Computed values

AgZrPO5 (space group C2/c) by HSE06+BSE -> ground-state direct-exciton binding energy 0.927 eV, EX (lowest bright state) 3.769 eV, refractive index at λ = 589 nm from the Bethe–Salpeter equation 1.958
NbPS (space group Immm) by r2SCAN+D3(BJ)+SOC (remark: doubtful: it includes the strain energy of another functional's geometry) -> formation enthalpy -1.0 eV per atom
downeyite (SeO2), (001)-plane biaxial strain: -1% by rVV10 -> calculated minimum direct band gap 3.433 eV
FeAl (space group Imma), (001)-plane biaxial strain: +1% by r2SCAN (remark: without LO-TO splitting) -> highest phonon wavenumber at q = 0 (without LO–TO splitting) 378 cm^-1
BaCaAuSb (space group F-43m) by HSE06 -> calculated energy band gap 0.8 eV
AgCuSb (space group F-43m), (001)-plane biaxial strain: -1.5% by r2SCAN -> average volume per atom 19 Å^3/atom
LiCu2BiS4 (space group I-42m) by WC -> density of states within about 0.4 eV of the Fermi energy 0.553 states/eV per atom, Γ-point frequency of the computational cell's topmost phonon branch 448.3 cm^-1, E_mix (ref. Cu3BiS4 and Li3BiS4, both I-42m) 4.919 meV atom⁻¹
BaPbSn2F8 (space group Imm2) by SevenNet-0 (machine-learned potential) -> G_VRH 15.36 GPa, E_VRH 40.47 GPa, Γ-point frequency of the computational cell's topmost phonon branch 347.4 cm^-1, E_mix (ref. BaSnF4 and PbSnF4, both Amm2) 3.526 meV atom⁻¹, isotropic Poisson ratio (VRH) 0.317, polycrystalline longitudinal sound velocity 3.284 km/s
MgZnS2 (space group I-42d), under 2 GPa pressure by r2SCAN (remark: without LO-TO splitting) -> highest phonon wavenumber at q = 0 (without LO–TO splitting) 372 cm^-1
InGaPAs (space group Pmm2) by r2SCAN -> average volume per atom 24 Å^3/atom
In3Al2P2Sb3 (space group R3m), -1.5% uniaxial deformation along [1-100] by HSEsol -> total energy per atom referenced to zero strain 1.652 meV atom⁻¹, σ_uniaxial (tensile > 0) -1.200 GPa
Ca2PtInN (space group P4/mmm) by HSE06 -> average volume per atom 20 Å^3/atom